Calculated properties

| Crystal | Symmetry | Functional | Mean distance from Pt to its 3 nearest neighbours [Å] |
|---|---|---|---|
| La3Pt2Ge4 | C2/m, no. 12 | r²SCAN | 2.467 |